Computed values

crystal & space group & functional & result & experiment \\
\hline
L12 Cu3Au & Pm-3m & r²SCAN & mass density 12.36 g cm⁻³; energy above the convex hull of competing phases -10 meV per atom; atomization energy per atom 3.82 eV/atom; Fermi-level density of states 0.26 per eV per atom & - \\
La3Pt8Ga3 & C2/m & r²SCAN & mass density 13.26 g cm⁻³; energy above the convex hull of competing phases -5 meV per atom; atomization energy per atom 5.76 eV/atom; Fermi-level density of states 0.32 per eV per atom & - \\
ordered Cd$_{0.5}$Zn$_{0.5}$Se$_{0.5}$S$_{0.5}$ & R3m & r²SCAN & mass density 5.01 g cm⁻³; energy above the convex hull of competing phases 86 meV per atom; atomization energy per atom 2.79 eV/atom & - \\
In$_{2}$GeSe & I$\bar{4}$2d & r²SCAN & mass density 5.34 g cm⁻³; energy above the convex hull of competing phases 0 meV per atom; atomization energy per atom 3.14 eV/atom & - \\
lanthanum aluminum germanide (La$_{2}$AlGe$_{2}$) & C2/c & r²SCAN+rVV10 & mass density 6.16 g cm⁻³; energy above the convex hull of competing phases 55 meV per atom; atomization energy per atom 4.88 eV/atom; Fermi-level density of states 0.48 per eV per atom & - \\
Co3Al & Fm-3m & r²SCAN & mass density 7.48 g cm⁻³; energy above the convex hull of competing phases 43 meV per atom; atomization energy per atom 4.67 eV/atom; Fermi-level density of states 0.71 per eV per atom & - \\
gadolinium chromium oxide (GdCrO$_{3}$) & Pnma & r²SCAN+U & mass density 7.63 g cm⁻³; energy above the convex hull of competing phases -76 meV per atom & density = 7.662 g/cm³ (perovskite, from unit-cell volume) \\
CsCl-type CaHg & Pm$\bar{3}$m & r²SCAN & mass density 7.55 g cm⁻³; energy above the convex hull of competing phases -74 meV per atom; atomization energy per atom 1.88 eV/atom; Fermi-level density of states 0.545 per eV per atom & - \\
Sc$_{4}$Pd$_{2}$In$_{5}$ intermetallic & Pbam & r²SCAN & mass density 6.89 g cm⁻³; energy above the convex hull of competing phases 54 meV per atom; atomization energy per atom 3.94 eV/atom; Fermi-level density of states 0.56 per eV per atom & - \\
Mg$_{3}$TeSe$_{2}$ & Cc & r²SCAN+rVV10 & mass density 3.51 g cm⁻³; energy above the convex hull of competing phases 27 meV per atom; atomization energy per atom 3.52 eV/atom & - \\
Ag2CdZn3Ga2S8 & P1 & r²SCAN & mass density 4.50 g cm⁻³; energy above the convex hull of competing phases 8 meV per atom; atomization energy per atom 3.31 eV/atom & - \\
cubic perovskite CsCaF$_{3}$ & Pm$\bar{3}$m & r²SCAN & mass density 4.15 g cm⁻³; energy above the convex hull of competing phases -11 meV per atom; atomization energy per atom 4.81 eV/atom & - \\
Ho3P2S & Immm & r²SCAN & mass density 7.50 g cm⁻³; energy above the convex hull of competing phases -7 meV per atom; Fermi-level density of states 0.23 per eV per atom & - \\
hafnium titanium carbide (Hf$_{2}$TiC$_{2}$) & C2/m & r²SCAN & mass density 10.16 g cm⁻³; energy above the convex hull of competing phases 50 meV per atom; atomization energy per atom 7.40 eV/atom; Fermi-level density of states 0.33 per eV per atom & - \\
lithium zirconium phosphide (Li$_{2}$ZrP$_{2}$) & P$\bar{3}$m1 & r²SCAN & mass density 3.25 g cm⁻³; energy above the convex hull of competing phases -22 meV per atom; atomization energy per atom 4.22 eV/atom; Fermi-level density of states 0.03 per eV per atom & - \\
FeZrF6 & R-3 & r²SCAN & mass density 3.50 g cm⁻³; energy above the convex hull of competing phases 23 meV per atom; atomization energy per atom 5.35 eV/atom & - \\